DFT (r2SCAN) predicts that Fᵢ⁰ in GaB₄P₅ (Imm2) (supercell of 30 atoms) has a maximum change in position of a host atom of 0.741 Å. DFT (r2SCAN) predicts that a neutral Mg-on-Pt antisite (next to 8 Mg and 6 Pt) in Mg5IrPt4 (P4/mmm) (40-atom cell) has a maximum change in position of a host atom of 0.119 Å.